Calculated properties

With r2SCAN+rVV10, we obtain for Li₂FeTe₂ [Ibam, No. 72] an atomic volume of 22.5 Å^3/atom.
Calculations on MnFeB [C2/m, No. 12] with r²SCAN yield an atomic volume of 9.4 Å^3/atom.
Calculations on NaLi3(SO4)2 [C2] with HSE yield an atomic volume of 11.5 Å^3/atom.
Calculations on SrMnIrO₆ [P3̄1c, No. 163] with r²SCAN yield an atomic volume of 13.3 Å^3/atom.